## tetragonal P42/nmc Hf0.5Zr0.5O2 with Ca substituting 3.12% of the cation sites and charge-compensating vacancies on 1.56% of the O sites, epitaxially strained to the (001) plane of the polar phase at -3% biaxial strain, in its own lowest-energy orientation, single Zr16Hf15CaO63 SQS
r2SCAN+rVV10 results
effective coordination number of Ca: 6.7
mean bond length of Ca: 2.292 Å
effective coordination number of Hf: 6.5
mean bond length of Hf: 2.119 Å
effective coordination number of Zr: 6.7
mean bond length of Zr: 2.138 Å

## polar orthorhombic ZrO2 (space group 29) with cation-site Ca at 3.12% and compensating O vacancies on 1.56% of the O sublattice, (001) epitaxial film, -1% biaxial strain, alloy modeled by one Zr31CaO63 SQS
r2SCAN+rVV10 results
effective coordination number of Ca: 5.9
mean bond length of Ca: 2.290 Å
effective coordination number of Zr: 6.7
mean bond length of Zr: 2.136 Å
effective coordination number of O: 3.4
mean bond length of O: 2.137 Å

## antipolar orthorhombic (Pbca) HfO2 with Ca on 3.12% of the cation sites and compensating vacancies on 1.56% of the O sites, clamped to the polar phase's (111) plane at +1% biaxial strain, in its own lowest orientation, one quasi-random Hf31CaO63 cell
r2SCAN+rVV10 results
effective coordination number of Ca: 6.1
mean bond length of Ca: 2.317 Å
effective coordination number of Hf: 6.7
mean bond length of Hf: 2.138 Å
effective coordination number of O: 3.4
mean bond length of O: 2.139 Å

## perovskite SrTiO3:Ca (4 Ca_Sr per 8 f.u.), one quasi-random cell, (001) film at -1% biaxial strain, space group Pm
r2SCAN+rVV10 results
remark: not checked against measurements; for one orientation of the dopants
effective coordination number of Ca: 8.1
largest displacement of Ca from its ideal site: 0.22 Å
mean bond length of Ti: 1.940 Å
shortest bond of Ti: 1.861 Å
effective coordination number of Ti: 5.8
largest displacement of Ti from its ideal site: 0.11 Å

## monoclinic (P21/c) Hf0.5Zr0.5O2 with Ca on 3.12% of the cation sites and compensating vacancies on 1.56% of the O sites, stress-free, one quasi-random Zr16Hf15CaO63 cell
r2SCAN+rVV10 results
effective coordination number of Ca: 5.9
mean bond length of Ca: 2.270 Å
effective coordination number of Hf: 6.7
mean bond length of Hf: 2.124 Å
effective coordination number of Zr: 6.6
mean bond length of Zr: 2.138 Å